First-principles data

compound, space group, case, method, remark, result
FeNi3P2(110) slab, "C2/c, #15", slab thickness = 13.5 Å, SevenNet-0 (machine-learned potential), -, surface energy γ 1.21 J m-2
ordered Ga0.5Al0.5P0.75As0.25, "Pm, #6", "neutral As-site vacancy, periodic cell with 32 atoms", HSE06, -, computed widest gap in the density of states around E_F 0.882 eV; computed energy of the lowest unoccupied state relative to the highest occupied state 0.243 eV; total magnetization of the cell 0.999 Bohr magnetons; maximum local spin moment 0.169 Bohr magnetons
Mg8Al4Ta4SeN15, "P1, #1", -, r2SCAN, -, lattice parameter a 7.850 Å; b 7.889 Å; lattice constant c 8.534 Å
Mg3Ga, P-6m2, "(11-20) surface, 4.8 Å film", PBEsol, -, computed VBM–CBM gap 0.00 eV
CaLa5S8, "I-4, #82", "neutral S self-interstitial, periodic cell with 28 atoms", PBEsol, -, electronic DOS in a window of about ±0.4 eV centered on the Fermi energy 0.079 states/eV per atom
Nb4Ir5Zn, P4/mmm, "(110) surface, 8.1 Å film", PBEsol, -, electronic DOS in a window of about ±0.2 eV centered on the Fermi energy 0.874 states/eV per atom
MgHf12Al3, "P4/mmm, #123", "neutral H interstitial defect, 32-atom supercell, elemental reference states", r²SCAN+SOC, doubtful: it includes the strain energy of another functional's geometry, E_f -0.71 eV
TaPdZn2, "P4/mmm, #123", "neutral Pd-site vacancy, 32-atom supercell, elemental reference states", r²SCAN+SOC, -, E_f 1.44 eV
Bi2IBr5, P1, -, r2SCAN, -, electron band mass 0.70 m_e
LaBiO2IBr, "Imm2, #44", -, r²SCAN+D3(BJ), -, m_h* (harmonic average over directions) 1.460 m_e; median of the optical transition energies 6.188 eV; mixing enthalpy with respect to P4mm LaBiO2I2 and P4mm LaBiO2Br2 9.600 meV atom⁻¹
ordered Mg0.75Zn0.25O, "P-43m, #215", "N substitutional on O, on 1 of 16 sublattice sites", PBEsol, -, substitutional energy 5.72 eV
ordered SnSi2.5Ge0.5C3, "Cm, #8", -, LDA, doubtful: it includes the strain energy of another functional's geometry, formation energy 0.24 eV atom⁻¹
NiSn4, P4/nbm, "(100) surface, 12.5 Å film", PBEsol, -, work function 4.18 eV
stannite Cu2ZnGeS4, -, "Ti substitutional on Cu, on 1 of 10 sublattice sites", r2SCAN, "doubtful: the moment doesn't fit the electron count, so bands are partly filled on this k-mesh", total magnetization of the cell 1.963 Bohr magnetons; maximum local spin moment 1.263 Bohr magnetons
GeSi5(010) slab, "P21/m, #11", H-terminated 7.7 Å slab, HSE06, -, E_vac − E_CBM 3.24 eV
TiCr2, "Fd-3m, #227", -, LDA, -, electronic DOS in a window of about ±0.4 eV centered on the Fermi energy 0.660 states/eV per atom